Simulation summary

* hexagonal lanthanum oxysulfide [P-3m1, trigonal], at 16 GPa: rSCAN m_h* (harmonic average over directions) 1.617 m_e
* cubic cadmium selenide [F-43m, cubic], +0.8% biaxial strain in the (001) plane: DFT-PBEsol polycrystalline longitudinal sound velocity 3.577 km/s, transverse sound velocity v_t of the polycrystalline aggregate 1.660 km/s, Debye temperature (elastic) 182.6 K; vs observed: unstrained CdSe (P63mc): longitudinal speed of sound = 3.86 km/s (300 K), transverse speed of sound = 1.59 km/s, Debye temperature = 181 K
* rhombohedral Al4PSb3 [R3m, rhombohedral]: PET-OMat-S (machine-learned potential) average volume per atom 27.7 Å³/atom
* tetragonal RbLiSe [P4/nmm, tetragonal]: DFT (r2SCAN) calculated band gap 3.08 eV
* tetragonal MgZnF4 [I41md, tetragonal]: DFT-PBEsol modulus of rigidity (Hill average) 42.22 GPa, Hill Young's modulus E_H 111.9 GPa, maximum zone-centre phonon frequency ω_max of the modelled cell 512.9 cm-1, mixing energy relative to MgF2 and ZnF2 in the P42/mnm structure 1.542 meV per atom, Voigt-Reuss-Hill Poisson ratio ν_VRH 0.325, polycrystalline longitudinal sound velocity 6.330 km/s
* rhombohedral GaBAs2 [R3m, rhombohedral], -1.5% biaxial strain in the (0001) plane: LAK average volume per atom 18.4 Å³/atom
* β-cristobalite SiO2 [I-42d], -3% biaxial strain in the (001) plane: non-SCC DFTB (tight binding) energy relative to the unstrained structure 2.978 meV per atom, mean in-plane stress σ_∥ (positive = tensile) -1.138 GPa
* cubic NbTiMo2 [Fm-3m, cubic]: DFT-PBEsol average volume per atom 15.8 Å³/atom
* monoclinic Mg3BiAs [C2/m, monoclinic]: DFT (LDA) (remark: doubtful: it includes the strain energy of another functional's geometry) mixing energy relative to Mg3Bi2 and Mg3As2 in the P-3m1 structure 38.48 meV per atom
* Ba2N [R-3m], +4.5% shear strain between [11-20] and [0001]: DFT-PBE electronic density of states near the Fermi level (within about 0.2 eV) 0.653 states/eV per atom, average electron speed at the Fermi level 2.772 10⁵ m/s
* C15 ScAl2 [Fd-3m, cubic]: PET-OMAD-S (machine-learned potential) modulus of rigidity (Hill average) 60.31 GPa, Hill Young's modulus E_H 144.7 GPa, C11 167.9 GPa, C12 36.33 GPa, C44 56.89 GPa, Voigt-Reuss-Hill Poisson ratio ν_VRH 0.199
* tetragonal NbRu2 [I4/mmm, tetragonal]: PBEsol+SOC electronic density of states near the Fermi level (within about 0.2 eV) 0.813 states/eV per atom, average electron speed at the Fermi level 4.256 10⁵ m/s